DFT results

* HfSiO4 [I41/amd], Si on Hf's site next to a vacancy of Hf, charge 0, spin 1, about C1 symmetry: HSE06 total spin-up minus spin-down population of the Hf atoms -0.02 electrons, total spin-up minus spin-down population of the O atoms 2.03 electrons, total spin-up minus spin-down population of the Si atoms -0.01 electrons
* a free-standing (-111) film of 6 cation layers cut from monoclinic (P21/c) Hf0.5Zr0.5O2, Hf and Zr in alternate planes, with 2 H2O taken up on each face, doped with 1 Sr for Hf and 1 O vacancy per 44 Å² cell, dopants in the outermost cation layer at the face with the higher vacuum level before doping: r²SCAN+rVV10 (remark: not checked against measurements) ΔE_sol (host + rock-salt SrO → doped host + monoclinic HfO2) -0.573 eV per Sr